With r²SCAN+D4, we obtain for the Au2 Zn3 (1 0 0) surface (space group Fdd2) (thickness t = 9.2 Å) a workfunction of 4.69 eV.

Calculations on the Cu1 Y3 (1 1 0) surface (space group P4/mmm) (thickness t = 9.8 Å) with r²SCAN yield a workfunction of 2.87 eV.

Calculations on the (110) surface of Pd5Au4Bi (space group P4/mmm) (7.1 Å film) with HISS (remark: doubtful: the cells may differ in a second way, such as a distortion that only some of them made, so their differences needn't come from the stated change) yield a workfunction of 5.01 eV.

With HSE, we obtain for the (10-10) surface of V6Au (space group R-3) (6.4 Å film) a workfunction of 4.32 eV.

With DFT-LDA, we obtain for a (10-10) film of Sc2Co3Al (about 9 Å thick (on the ordered crystal's own axes), with Ir for the outermost Co) (remark: doubtful) a workfunction of 3.30 eV.

Calculations on the Au2 Mg8 Pd1 (0 0 1) surface (space group Immm) (thickness t = 12.5 Å) with HSEsol yield a workfunction of 3.90 eV.

With GGA-PBEsol, we obtain for the Nb1 Sn1 Y1 (1 0 0) surface (space group P4/nmm) (thickness t = 4.2 Å) a workfunction of 3.52 eV.

With GGA-PBEsol, we obtain for the (110) surface of TiAuZn2 (space group Fm-3m) (6.6 Å film) a workfunction of 4.51 eV.

With WC, we obtain for the Cu3 Ni1 (1 0 0) surface (space group I4/mmm) (thickness t = 5.3 Å) a workfunction of 4.74 eV.

Calculations on the (110) surface of TaNi2Ga (space group Fm-3m) (4.2 Å film) with GGA-PBEsol yield a workfunction of 4.76 eV.

Calculations on a (001)-oriented film of Rh1 Sb1 (about 10 Å thick, with arsenic in place of the outermost antimony) with DFT-LDA yield a workfunction of 5.08 eV.

With r²SCAN, we obtain for the Cr1 Hf1 P1 (10-10) surface (space group P-62m) (thickness t = 17.0 Å) (remark: doubtful) a workfunction of 4.01 eV.

With GGA-PBEsol, we obtain for a (010)-oriented film of AgF2 (silver(II) fluoride) (about 11 Å thick, with iodine in place of the outermost fluorine) a workfunction of 5.00 eV.

Calculations on the Br6 K2 Ru1 (0 0 1) surface (space group C2/m) (thickness t = 11.8 Å) with GGA-PBEsol yield a workfunction of 5.53 eV.

Calculations on a (001)-oriented film of In1 Zn3 (about 8 Å thick, with lead in place of the outermost indium) with r²SCAN yield a workfunction of 4.19 eV.

Calculations on the (11-20) surface of PtAgCu2 (space group R-3m) (5.4 Å film) with r²SCAN yield a workfunction of 4.53 eV.